Calculated properties

Calculations on ordered Cd$_{0.75}$Hg$_{0.25}$S$_{0.75}$Se$_{0.25}$ [P3m1] with DFT-PBE yield a Hill shear modulus of 15.81 GPa, a Hill Young's modulus E$_{H}$ of 42.93 GPa, an elastic stiffness coefficient c$_{11}$ of 72.96 GPa, an elastic stiffness coefficient c$_{12}$ of 42.09 GPa, an elastic stiffness coefficient c$_{13}$ of 35.42 GPa and an elastic stiffness coefficient c$_{33}$ of 81.75 GPa.
Calculations on HgZnSe2 [P3m1] (P3m1 order with 38% unlike pairs) with PET-OMAD-S+D3(BJ) (machine-learned potential) yield a Hill shear modulus of 18.27 GPa, a Hill Young's modulus E$_{H}$ of 49.73 GPa, an elastic stiffness coefficient c$_{11}$ of 80.16 GPa, an elastic stiffness coefficient c$_{12}$ of 47.82 GPa, an elastic stiffness coefficient c$_{13}$ of 43.87 GPa and an elastic stiffness coefficient c$_{33}$ of 109.0 GPa.
With PET-MAD-S 1.6 (machine-learned potential), we obtain for SnPtCdLi [F$\bar{4}$3m] a Hill shear modulus of 32.46 GPa, a Hill Young's modulus E$_{H}$ of 87.69 GPa, an elastic stiffness coefficient c$_{11}$ of 114.2 GPa, an elastic stiffness coefficient c$_{12}$ of 89.82 GPa, an elastic stiffness coefficient c$_{44}$ of 60.99 GPa and a Voigt-Reuss-Hill Poisson ratio ν$_{VRH}$ of 0.351.
Calculations on MoHfSi$_{2}$C$_{4}$ [P3m1] with PET-OMat-S (machine-learned potential) yield a Hill shear modulus of 59.24 GPa, a Hill Young's modulus E$_{H}$ of 160.4 GPa, an elastic stiffness coefficient c$_{11}$ of 313.5 GPa, an elastic stiffness coefficient c$_{12}$ of 112.2 GPa, an elastic stiffness coefficient c$_{13}$ of 105.5 GPa and an elastic stiffness coefficient c$_{33}$ of 371.1 GPa.
Calculations on AuCuAg [I4mm] with PET-OMAD-S (machine-learned potential) yield a Hill shear modulus of 39.16 GPa, a Hill Young's modulus E$_{H}$ of 107.4 GPa, an elastic stiffness coefficient c$_{11}$ of 201.0 GPa, an elastic stiffness coefficient c$_{12}$ of 101.2 GPa, an elastic stiffness coefficient c$_{13}$ of 124.0 GPa and an elastic stiffness coefficient c$_{33}$ of 157.9 GPa.
With PET-OMat-S (machine-learned potential), we obtain for Sn$_{2}$CuAu [P3m1] a Hill shear modulus of 23.69 GPa, a Hill Young's modulus E$_{H}$ of 64.02 GPa, an elastic stiffness coefficient c$_{11}$ of 93.77 GPa, an elastic stiffness coefficient c$_{12}$ of 60.72 GPa, an elastic stiffness coefficient c$_{13}$ of 53.06 GPa and an elastic stiffness coefficient c$_{33}$ of 128.1 GPa.
With SevenNet-l3i5 (machine-learned potential), we obtain for HfIn$_{2}$CdO$_{6}$ [P$\bar{6}$m2] a Hill shear modulus of 17.21 GPa, a Hill Young's modulus E$_{H}$ of 49.22 GPa, an elastic stiffness coefficient c$_{11}$ of 193.0 GPa, an elastic stiffness coefficient c$_{12}$ of 186.2 GPa, an elastic stiffness coefficient c$_{13}$ of 75.85 GPa and an elastic stiffness coefficient c$_{33}$ of 115.3 GPa.
With PBE+D3(BJ), we obtain for cubic titanium(IV) sulfide [Fd$\bar{3}$m] a Hill shear modulus of 33.95 GPa, a Hill Young's modulus E$_{H}$ of 84.72 GPa, an elastic stiffness coefficient c$_{11}$ of 88.00 GPa, an elastic stiffness coefficient c$_{12}$ of 39.93 GPa, an elastic stiffness coefficient c$_{44}$ of 42.79 GPa and a Voigt-Reuss-Hill Poisson ratio ν$_{VRH}$ of 0.248.
Calculations on ordered InP$_{0.25}$As$_{0.5}$Sb$_{0.25}$ [Amm2] with SevenNet-l3i5+D3(BJ) (machine-learned potential) yield a Hill shear modulus of 19.27 GPa, a Hill Young's modulus E$_{H}$ of 51.17 GPa, a Voigt-Reuss-Hill Poisson ratio ν$_{VRH}$ of 0.328, an estimated Vickers hardness (empirical correlation) of 2.910 GPa, a polycrystalline longitudinal sound velocity of 3.734 km/s and a transverse acoustic velocity v$_{T}$ in polycrystalline form of 1.891 km/s.
With DFT-PBEsol, we obtain for ordered Cd$_{0.2}$Hg$_{0.8}$S [I$\bar{4}$m2] a Hill shear modulus of 16.05 GPa, a Hill Young's modulus E$_{H}$ of 44.23 GPa, an elastic stiffness coefficient c$_{11}$ of 88.43 GPa, an elastic stiffness coefficient c$_{12}$ of 38.90 GPa, an elastic stiffness coefficient c$_{13}$ of 54.71 GPa and an elastic stiffness coefficient c$_{33}$ of 71.03 GPa.
Calculations on ordered CrP$_{0.5}$As$_{0.5}$ [Pmn2$_{1}$] with MACE-MPA-0 (machine-learned potential) yield a Hill shear modulus of 94.55 GPa and a Hill Young's modulus E$_{H}$ of 228.1 GPa.
Calculations on ordered PbGe$_{0.5}$Si$_{0.5}$O$_{4}$ [C2/m] with PET-MAD-S 1.6 (machine-learned potential) yield a Hill shear modulus of 80.88 GPa, a Hill Young's modulus E$_{H}$ of 213.4 GPa, a Voigt-Reuss-Hill Poisson ratio ν$_{VRH}$ of 0.320, a polycrystalline longitudinal sound velocity of 6.193 km/s, a transverse acoustic velocity v$_{T}$ in polycrystalline form of 3.189 km/s and a θ$_{D}$ from elastic constants of 475.3 K.